Calculated properties

* Pt3PdGeSi3 (space group Pm), As substituting for Si (next to 2 Pd, 4 Pt and 2 Si), under +1.5% of biaxial strain in the (100) plane (on the ordered crystal's own axes), 16.7% As: LAK density of states within about 0.4 eV of the Fermi level 0.290 states/eV per atom